First-principles data

Ca3La2 in R-3m by LDA => density of states N(E) averaged over approximately EF ± 0.4 eV 1.457 states/eV per atom
Hf₂N₂Zr in R3m, rhombohedral by PBEsol => density of states N(E) averaged over approximately EF ± 0.4 eV 0.610 states/eV per atom